First-principles data

a-Al₂O₃–SiO₂ (47.1 mol% Al₂O₃, 52.9 mol% SiO₂); HSE06 (remark: a learned potential made the glass); calculated electronic gap counting tail states: 5.544 eV
a-SiO₂–La₂O₃ (88.9 mol% SiO₂, 11.1 mol% La₂O₃); HSE06 (remark: a learned potential made the glass); calculated electronic gap counting tail states: 5.698 eV
amorphous SiAlYMgOxNy (Si:Al:Y:Mg = 54:25:11:10, O:N = 94:6); HSE06 (remark: a learned potential made the glass); calculated electronic gap counting tail states: 5.085 eV
a-SiO₂–Ta₂O₅ (83 mol% SiO₂, 17 mol% Ta₂O₅); HSE06 (remark: a learned potential made the glass); calculated electronic gap counting tail states: 5.338 eV
a-Al₂O₃–Sc₂O₃–SiO₂–SrO (48.8 mol% Al₂O₃, 16.5 mol% Sc₂O₃, 26.4 mol% SiO₂, 8.3 mol% SrO); HSE06 (remark: a learned potential made the glass); calculated electronic gap counting tail states: 5.490 eV
a-Si₀.₇Ta₀.₃O₁.₆₂N₀.₃₆; HSE06 (remark: a learned potential made the glass); calculated electronic gap counting tail states: 3.810 eV